Simulation summary

Ca2AlBiO6 (R3) was studied in MACE-MPA-0 (machine-learned potential), where its minimum optical phonon frequency ω_min at the Γ point (imaginary modes negative) equals 163.1 cm-1.

Within PBEsol+SOC, Mo4CuGa (I422) (remark: doubtful: it includes the strain energy of another functional's geometry) is found to have an E_form of 0.15 eV per atom.

Within LDA, Mn2FeNi (Pmm2) is found to have an E_form of -0.06 eV per atom.

Sb5AlN3P3 (P3m1, No. 156) was studied in HSE06, where its calculated minimum direct band gap equals 0.973 eV and its hole eff. mass (directional harmonic avg.) equals 0.663 m0.

Within PBEsol, Hf2SnSiO8 (Cmm2, No. 35) is found to have an electron effective mass m* of 0.46 m0.

AgZnVS4 (I-4, No. 82) was studied in PBEsol, where its VRH shear modulus G equals 12.50 GPa, its aggregate Young's modulus Y (VRH) equals 33.21 GPa, its stiffness matrix element C11 equals 43.13 GPa, its stiffness matrix element C12 equals 19.82 GPa, its stiffness matrix element C13 equals 28.65 GPa and its stiffness matrix element C33 equals 57.61 GPa.

Y2AlGaW2O12 (P-3, No. 147) was studied in r2SCAN, where its E_form equals -2.79 eV per atom.

Within B3LYP, Al2SeSCl2 (Pm, No. 6) (remark: doubtful: it includes the strain energy of another functional's geometry) is found to have an E_mix (ref. AlSCl and AlSeCl, both P3m1) of 2.511 meV/atom.

Within HSE06, InBNP (R3m) (at 15 GPa) is found to have a calculated minimum direct band gap of 1.158 eV.

TaWMo2S8 (P3m1, No. 156) was studied in PBEsol+SOC, where its mean density of states in a window of roughly ±0.4 eV centred on E_F equals 0.182 states/eV per atom.

Within PBEsol, SnSi5 (P3m1) is found to have an atomic volume of 22.2 Å³ per atom.

Within r2SCAN+D3(BJ), F (elemental fluorine) (C2/m, No. 12) (at 3 gigapascals) (remark: doubtful) is found to have a lattice parameter along the a axis of 4.894 Å, a b-axis length of 2.861 Å, a lattice parameter c of 3.668 Å, a mass per unit volume of 2.712 g/cm3, an avg. NN distance r_NN of 1.397 Å and a minimum first-shell coordination distance d_min of F of 1.397 Å. In the lab, F2 (solid) at ambient pressure shows a density of 1.9 g/cm³.

Within HSEsol, NbTi2AlB (P4/mmm, No. 123) is found to have a stiffness matrix element C33 of 385.1 GPa, a stiffness matrix element C44 of 81.32 GPa, a ν_VRH of 0.229, a polycrystalline P-wave velocity of 7.912 km/s, a transverse sound velocity v_t of the polycrystalline aggregate of 4.690 km/s and an elastic Debye temperature θ_D of 623.8 K.

GaAl2P3 (P3m1) was studied in DD-RSH-CAM, where its calculated band gap equals 2.30 eV.

Within PBEsol, Cs2Ca2SbBi (P4mm, No. 99) is found to have an E_form of -0.80 eV per atom.

ZnHgSeTe (P3m1, No. 156) was studied in r2SCAN+D3(BJ) (remark: doubtful: it includes the strain energy of another functional's geometry), where its E_form equals -0.40 eV per atom.